Calculated properties

Task: estimate the optB88-vdW on rev-vdW-DF2 geometries result for an ordered monolayer of the phosphonic acid C10H6F17O3P (R-PO(OH)2 → RPO3H* + H*, R = 1H,1H,2H,2H-perfluorodecyl, H* on a surface anion) on clean monoclinic HfO₂(001) (1.9 molecules per nm², 1 per cell) (remark: not checked against measurements; protons moved, so the layer isn't quite the equation's product; includes a rearrangement of the surface; the reference surface relaxed to a lower form).
Answer: reaction energy per molecule relative to the uncoated surface and gas-phase molecules (negative = favorable) -5.37 eV

Task: estimate the ωB97M-V/SMD//B3LYP-D4 result for the breaking of the Si-Si bond in SiH₂-SiH₂ by OH⁻ in water (amorphous silicon modeled as the ring SiH₂(SiH₂)₅) (3 further explicit waters, etchant at 1 mol/L, associative path) (remark: this method missed its lab check).
Answer: gas-phase electronic term ΔE‡_gas of the Gibbs energy of activation at 25 °C -96.8 kJ mol⁻¹, continuum solvation term of the activation Gibbs energy ΔG‡ at 25 °C 80.6 kJ mol⁻¹, zero-point component ΔE_ZPE of the Gibbs activation energy at 25 °C 12.9 kJ mol⁻¹, thermal enthalpy contribution to ΔG‡ at 25 °C -1.3 kJ mol⁻¹ and entropy correction (-TΔS) to the Gibbs activation energy at 25 °C 57.1 kJ mol⁻¹

Task: estimate the r²SCAN result for B on Si's site in HfSiO4 in I41/amd (charge -1, D2d symmetry, local vibrational mode: the 3rd highest of 3, mostly of atoms other than the defect's B, in a phonon gap) (remark: its lab check passed, but had no case like this).
Answer: harmonic wavenumber 752 cm⁻¹

Q: What does r2SCAN+rVV10 give for tetrakis(dimethylamido)hafnium adsorbed on a full inhibitor layer of bis(dimethylamino)dimethylsilane (bound by SiMe2(NMe2)2 → SiC4H12N* + C2H6N*; 1.3 per nm²), less one molecule per cell, on clean (110) surface of tungsten (1.48 nm² cell) (remark: not checked against measurements)?
A: The molecular adsorption energy (negative if bound) is -2.44 eV.

Task: estimate the LC-ωPBE-D3(BJ)/SMD//B3LYP-D4 result for Ge–Si bond cleavage in GeH₂(SiH₃)-SiH₃ (a cluster model of SiGe) by HF in aqueous solution (3 further explicit waters, etchant at 1 mol/L, direct path with no adduct) (remark: this method missed its lab check; the change with temperature is unreliable; ωB97M-V's barriers for Ge and SiGe are far above those from measured etch rates).
Answer: log10 of the Eyring rate constant per bond (s⁻¹) at 80 °C and 1 M etchant -15.0

Task: estimate the HSE06 result for substitutional As on the O site in ferroelectric orthorhombic zirconia (on the 4a site with 3 Zr + 1 O neighbours at a mean 2.23 Å, with the pure elements as reservoirs) (remark: an unsure finite-size correction; not checked against measurements).
Answer: defect formation energy at the valence band maximum (q = +5) -4.59 eV

Task: estimate the r2SCAN+rVV10 result for single Pt atom on free-standing graphene with a C monovacancy (remark: this method missed its lab check).
Answer: binding strength at the deepest site, measured from the isolated atom (positive if bound) 7.50 eV, ETS − E_free atom for penetration through the sheet -4.31 eV, most favorable site energy measured from bulk platinum -1.39 eV, transition-state energy of through-layer migration, bulk platinum as reference 1.80 eV, most favorable site energy, adatom on the perfect sheet as reference -5.75 eV and saddle-point energy for permeation through the sheet, relative to an adatom on the pristine sheet -2.56 eV

Task: estimate the rev-vdW-DF2 result for Ti(N(CH3)2)2 adsorbed on Al-terminated γ-TiAl(110).
Answer: q_Bader(ads) -0.52 e, Δφ on adsorption at 1.37 nm² per adsorbate -0.92 eV and maximum harmonic vibrational wavenumber of the adsorbate 2991 cm⁻¹

Task: estimate the transition-state theory on r2SCAN+rVV10 result for one CO2 molecule in hydrogenated amorphous silicon carbonitride (a-SiCN:H, 39 at.% H, Si₃₆N₂₂C₂₈H₅₄ cell) (at one cell's bottleneck, centred 2.18 Å from the nearest atom of the undisturbed glass, closest contact O to H 2.37 Å) (remark: not checked against measurements; the glass is a bond-switching model; for the intact gas, which may also react with the glass; the top is approximate, as no saddle converged; uncertain by an order of magnitude or more; a real film may be far more permeable).
Answer: common logarithm of that cell's permeation coefficient in mol/(m s Pa) for a dilute gas at 200 °C -14.2 and common logarithm of that cell's permeation coefficient in mol/(m s Pa) for a dilute gas at 400 °C -14.2

Task: estimate the HSE06 on r2SCAN geometries result for an In atom (bonded to 6 O; to 5 O without the defect; 3.97 Å from the defect) at interstitial H (charge +1; as a hydroxyl; nearest metals In at 2.3 Å, Ga at 2.4 Å, In at 2.5 Å, Ga at 2.6 Å and Ga at 2.9 Å) in non-crystalline InGaZnO₄ (remark: such values missed their lab check, which had only other elements; a learned potential made the glass; the sign means little, as η is near 1).
Answer: quadrupole coupling constant C_Q of ¹¹⁵In 271 MHz

Q: What does r²SCAN give for substitutional Pt on the Ti site in orthorhombic titanium monosilicide (TiSi) in Pnma (remark: not checked against measurements)?
A: The formation energy relative to the most stable Pt site in the extreme Ti-rich limit, where a native defect has zero formation energy is 4.37 eV, the formation energy relative to the most stable Pt site in the extreme Si-rich limit, where a native defect has zero formation energy is 0.00 eV and the ΔEf relative to the most stable Pt site (midpoint chemical potentials) is 0.86 eV.

Q: What does r²SCAN give for B on Ge's site next to a vacancy of Si in zinc-blende SiGe in F-43m (an ordered alloy, charge +1)?
A: The average partial charge from Bader analysis of 3 silicon atoms 2.6 Å away from the defect center is 0.76 e, the average partial charge from Bader analysis of 3 germanium atoms 3.2 Å away from the defect center is -0.28 e, the average partial charge from Bader analysis of 6 silicon atoms 4.1 Å away from the defect center is 0.33 e and the average partial charge from Bader analysis of 3 germanium atoms 4.7 Å away from the defect center is -0.34 e.

Task: estimate the r²SCAN result for Zn-Zr codoped zincblende GaN with 4.17% and 4.17% of the cations replaced, respectively (stress-free, one quasi-random Ga44Zn2Zr2N48 cell) (remark: not checked against measurements).
Answer: a lattice parameter 4.524 Å

Task: estimate the r2SCAN-D4//ωB97X-D3(BJ) result for the gas-phase dissociation TaCl4(StBu) → TaCl4 + StBu (remark: not checked against measurements).
Answer: 0 K bond dissociation energy 2.79 eV

Q: What does LAK on r2SCAN geometries give for an O atom (bonded to 4 In; 3.14 Å from the defect) at an O vacancy (charge 0; the missing O was bonded to 2 In, 1 Ga and 1 Zn; nearest metals In at 1.5 Å, In at 1.7 Å, Ga at 2.3 Å, Zn at 2.9 Å and Ga at 3.4 Å) in amorphous In-Ga-Zn oxide (In:Ga:Zn = 3:1:2) (remark: such values missed their lab check; a learned potential made the glass; includes a lasting rearrangement of the glass)?
A: The ¹⁷O quadrupole coupling C_Q (eQV_zz/h) is 1.85 MHz.

Task: estimate the scalar-relativistic CCSD(T) result for an isolated pair of neutral W and Tl atoms (lowest electronic state found, head-on collision, by centre-of-mass energy) (remark: not checked against measurements; lacks spin-orbit coupling, which matters here).
Answer: internuclear separation at closest approach for E = 100 eV 1.284 Å

Task: estimate the optB88-vdW//rev-vdW-DF2 result for cyclo[CCH(O)CHCHCHCH2] adsorbed on Rh(211) (remark: the same calculation in rev-vdW-DF2 missed its lab check).
Answer: formation energy taking H₂O(g), CH₄(g) and H₂(g) as reference states 5.44 eV

Q: What does LAK + Landauer transport give for the Σ55 (756)[11-2] symmetric tilt grain boundary in fcc Cu (remark: the same calculation in r2SCAN missed its lab check)?
A: The RA product is 0.177 fΩ m², the mean probability of electron backscattering at the interface is 16.5 % and the Landauer conductance divided by cross-sectional area is 0.9318 ×10¹⁵ S/m².

Task: estimate the PBEsol on rescaled r2SCAN geometries result for a substrate-free layer, 1.07 nm thick, parallel to the (0001) plane of hexagonal ruthenium (Ru) in P6₃/mmc (5 atomic layers, with 7.9 H atoms/nm² adsorbed in an ordered layer on the top face) (remark: not checked against measurements).
Answer: energy of adsorption per hydrogen atom from 1/2 H₂, negative when bound, neglecting zero-point vibrations -0.80 eV

Task: estimate the scalar-relativistic ωB97M-V result for a neutral O atom interacting with a neutral Nb atom in vacuum (lowest electronic state found, relative to the separate atoms) (remark: not checked against measurements).
Answer: interaction energy at a separation of 0.45 Å 909.9 eV, interaction energy at a separation of 0.5 Å 676.9 eV, interaction energy at a separation of 0.6 Å 385.2 eV, interaction energy at a separation of 0.7 Å 216.0 eV, interaction energy at a separation of 0.8 Å 119.0 eV and interaction energy at a separation of 0.9 Å 64.65 eV

Task: estimate the r²SCAN result for Ge:Sn (Fd-3m, [Sn] = 2.0×10²⁰ cm⁻³, 0.463% of Ge sites) (periodic array of neutral dopants, at the undoped r2SCAN lattice, no spin-orbit coupling, conduction band edge taken at L) (remark: not checked against measurements).
Answer: number of free carriers each dopant contributes to the host bands 0.00

Q: What does LAK on r2SCAN geometries give for an H atom (neighbours Ga at 1.71 Å (which has 3 O), In at 1.99 Å (5 O); nearest O at 2.65 and 2.70 Å) at an O vacancy holding one H (charge 0; as H on metal; the missing O was bonded to 1 In and 2 Ga; nearest metals Ga at 1.6 Å, Ga at 1.9 Å, In at 2.5 Å, Zn at 3.3 Å and In at 3.5 Å) in amorphous InGaZnO_x (In/Ga/Zn molar ratio 1/3/2) (remark: not checked against measurements; a learned potential made the glass; it may ionize in a larger cell; this form is never the stable one in HSE06)?
A: The ¹H Fermi contact hyperfine coupling is 154 MHz, the smallest-magnitude eigenvalue of the ¹H hyperfine matrix is 146 MHz, the principal ¹H hyperfine coupling constant of intermediate magnitude is 148 MHz and the A_max(¹H) (hyperfine principal value of largest magnitude) is 170 MHz.

Q: What does BEEF-vdW on rev-vdW-DF2 geometries give for an ordered monolayer of the phosphonic acid C4H11O3P (R-PO(OH)2 → RPO3* + H2, R = butyl) on uncoated TiN(100) substrate (4.48 molecules per nm², 2 per cell) (remark: this kind of calculation missed its lab check; such changes were mostly too negative)?
A: The WF shift vs. uncoated substrate is 1.96 eV.

Task: estimate the RPBE result for bcc Mo symmetric tilt Σ9 (114)/[11̄0] GB with Al solute (one solute atom per 0.84 nm²) (remark: only its sign in r2SCAN was checked against measurements).
Answer: solute-induced change in the work of separation per solute atom in the Rice-Wang model, lowest-energy site on either fracture surface (negative = embrittling) -0.73 eV

Q: What does LDA on r2SCAN+rVV10 geometries give for the 6-cation-layer rutile (P42/mnm) TiO₂(100) slab in vacuum (2×2 cell, with 3 NH3 taken up on each face per 54 Å² cell) (remark: not checked against measurements; sensitive to the arrangement of H)?
A: The absolute difference in E_vac between the top and bottom surfaces is 0.01 eV.

Task: estimate the r2SCAN+rVV10 result for perovskite-type SrTiO₃ with 2 Ga on the Ti sublattice and 1 vacancy on the O sublattice per 8 formula units (lowest arrangement found, stress-free, space group Pmm2) (remark: not checked against measurements; its symmetry isn't settled).
Answer: Ti-site ECoN 6, largest deviation of Ti from its ideal lattice site 0.03 Å, average Ga bond length 1.910 Å, minimum Ga bond distance d_min 1.829 Å, Ga-site ECoN 4.9 and largest deviation of Ga from its ideal lattice site 0.12 Å

Task: estimate the r²SCAN result for a silicon vacancy (V_Si) in the vicinity of the Si(001)-Si₄O₅N₂ interface (3.3 Å into the Si from interface 2, at a site bonded to 4 Si) (remark: one site in one model; shallow levels aren't counted; includes a wider rearrangement of the stack; the carrier is trapped on other atoms nearby; probably a metastable form).
Answer: q(EF = E_VBM), Si 1 e and stable charge state with the Fermi level at the conduction band minimum of Si -2 e

Task: estimate the r2SCAN + a Boltzmann size-effect model result for Al2NiSc in Cmcm ((101) top surface, current in that plane and perpendicular to [10-1], single crystal with fully diffuse surfaces) (remark: not checked against measurements; its bulk resistivity comes from a calculation that missed its lab check).
Answer: electrical resistivity at T = 295 K for a square cross-section interconnect line with 5 nm width 39.3 μΩ cm, electrical resistivity at T = 295 K for a square cross-section interconnect line with 10 nm width 30.8 μΩ cm and electrical resistivity at T = 295 K for a square cross-section interconnect line with 20 nm width 26.1 μΩ cm

Task: estimate the r²SCAN result for iodine trapped by the aluminum vacancy in tetragonal copper dialuminide (CuAl₂) in I4/mcm (I next to 4 Cu and 11 Al).
Answer: nearest I–Cu separation 2.68 Å, nearest I–Al separation 2.85 Å and distance from I to the nearest ideal Al lattice site (vacant) 0.15 Å

Task: estimate the PBEsol on r2SCAN+rVV10 geometries result for Ga/P co-substituted anatase TiO₂ with 1 Ga and 1 P on the Ti sublattice per 16 f.u. (lowest arrangement found, stress-free, space group P1, the ideal anatase cell's axes a ≤ b) (remark: not checked against measurements).
Answer: mean Z*aa(P) 3.70 e, bb component of the Born effective charge tensor averaged over P sites 5.00 e, mean phosphorus Born dynamical charge along c 4.70 e, mean Z*aa(O) -3.11 e, bb component of the Born effective charge tensor averaged over O sites -2.90 e and mean oxygen Born dynamical charge along c -2.62 e

Q: What does r2SCAN+rVV10//rev-vdW-DF2 give for CH₃CH₂C(O)CHCHCHCH* → CH₃CHC(O)CHCHCHCH* + H* on Ni(111) (remark: not checked against measurements; close to its periodic image, so may depend on the cell's size)?
A: The reaction energy for separately adsorbed reactants and products is -0.25 eV.

Q: What does r2SCAN+rVV10 give for a 4-layer stack of BN in Ab Bc Cb Ac stacking (sites lettered from the bottom, anions in capitals) (remark: not checked against measurements)?
A: The calculated energy band gap is 4.75 eV.